First-principles data

We ran r2SCAN meta-GGA on CdCaC2O6 (R-3) (remark: without LO-TO splitting) and found that its highest phonon wavenumber at q = 0 (without LO–TO splitting) is 1423 cm-1.

When C6H4N2Se (P21/c) (under 6 GPa) is calculated with HSE06+D3(BJ) (remark: without LO-TO splitting), the highest phonon wavenumber at q = 0 (without LO–TO splitting) is 3287 cm-1.

We ran DFT (PBEsol) on Li7Au3 (C2/m) (remark: without LO-TO splitting) and found that its highest phonon wavenumber at q = 0 (without LO–TO splitting) is 431 cm-1.

We ran r2SCAN meta-GGA on potarite (PdHg) (P4/mmm) (+4.5% shear strain between [100] and [001]) (remark: without LO-TO splitting) and found that its highest phonon wavenumber at q = 0 (without LO–TO splitting) is 163 cm-1.

We ran DFT (PBEsol) on orthorhombic TaNaO3 (Pnma) (remark: without LO-TO splitting) and found that its highest phonon wavenumber at q = 0 (without LO–TO splitting) is 937 cm-1.

We ran PET-OMat-S (machine-learned potential) on Co9ZrHf2 (R-3m) (remark: without LO-TO splitting) and found that its highest phonon wavenumber at q = 0 (without LO–TO splitting) is 330 cm-1.

We ran DFT (PBEsol) on Ti2HfP4 (Immm) (remark: without LO-TO splitting) and found that its highest phonon wavenumber at q = 0 (without LO–TO splitting) is 408 cm-1.

When C14H14N4O6 (P-1) (under 1.5 GPa) is calculated with rVV10 (remark: without LO-TO splitting), the highest phonon wavenumber at q = 0 (without LO–TO splitting) is 3319 cm-1.

We ran PET-OMat-S+D3(BJ) (machine-learned potential) on C10H10Cl2CdN6O2 (P-1) (at 2 GPa) (remark: without LO-TO splitting) and found that its highest phonon wavenumber at q = 0 (without LO–TO splitting) is 3402 cm-1.

When CdWN2 (P63/mmc) is calculated with DFT (PBEsol) (remark: without LO-TO splitting), the highest phonon wavenumber at q = 0 (without LO–TO splitting) is 656 cm-1.

When BiTlKH (P3m1) is calculated with DFT-LDA (remark: without LO-TO splitting), the highest phonon wavenumber at q = 0 (without LO–TO splitting) is 1254 cm-1.

We ran HSE12s on BiGaIr2Nb2 (I-42d) (remark: without LO-TO splitting) and found that its highest phonon wavenumber at q = 0 (without LO–TO splitting) is 256 cm-1.